Simulation summary

With r²SCAN, we obtain for HgZn3Mg2O6 (No. 5) an E_f of -1.73 eV atom⁻¹.

With r2SCAN+D3(BJ)-ATM, we obtain for GaIn2P2As (No. 5) (remark: doubtful: it includes the strain energy of another functional's geometry) an E_f of -0.39 eV atom⁻¹.

In experiments on GeO2 (hexagonal, α-quartz type, P3121), the formation enthalpy is -132.3 kcal/mol, or -1.912 eV/atom (298 K). With HSE06, we obtain for GeO2 (No. 87) (remark: doubtful: it includes the strain energy of another functional's geometry) an E_f of -1.64 eV atom⁻¹.

With r²SCAN, we obtain for AlInSe2 (Cm) an E_f of -0.71 eV atom⁻¹.